formula; space group; system; functional; γ_surf [J/m²]
Hf5TaC6; C2/m; (010) surface, 4.9 Å film; DFT (PBEsol); 3.88